DFT results

Compound; Symmetry; System; Method; Result
YIn2ScN4; #6; in the unit cell of YIn2GaN4; HSE06 hybrid DFT; "mean nearest-neighbour distance 2.101 Å; ⟨d⟩ from the Sc site to its 4 NNs 2.067 Å"
Ir4Ni; #166; ε_biax = -3% in the (0001) plane, all other strains zero; r2SCAN meta-GGA; "mean nearest-neighbour distance 2.568 Å; minimum distance from Ir to its nearest neighbors 2.535 Å; longest Ir–X distance (X = first-shell neighbor) 2.698 Å"
InGa2Te2Se; #8; ε_biax = +3% in the (001) plane, all other strains zero; r2SCAN+D3(BJ); "mean nearest-neighbour distance 2.578 Å; minimum distance from Se to its nearest neighbors 2.468 Å; longest Se–X distance (X = first-shell neighbor) 2.686 Å"
ordered Mg0.5Zn0.5Ti; #99; in the unit cell of MgSc2Zn; r2SCAN meta-GGA; "mean nearest-neighbour distance 2.913 Å; mean first-shell distance at the Ti site 3.117 Å"
HgS; #59; in the unit cell of HgSe; DFT (PBEsol); "mean nearest-neighbour distance 2.572 Å; ⟨d⟩ from the S site to its 4 NNs 2.669 Å"
SrAlGaSe4; Ama2; on the lattice of BaAlGaSe4; r2SCAN meta-GGA; "mean nearest-neighbour distance 2.549 Å; ⟨d⟩ from the Sr site to its 8 NNs 3.394 Å"
ZrTiAu; #107; in the unit cell of ZrTiPd; r2SCAN meta-GGA; "mean nearest-neighbour distance 2.779 Å; ⟨d⟩ from the Au site to its 13 NNs 2.991 Å"
TaSeS; P2/m; on the lattice of PtSeS; r2SCAN+rVV10; "mean nearest-neighbour distance 2.527 Å; ⟨d⟩ from the Ta site to its 6 NNs 2.549 Å"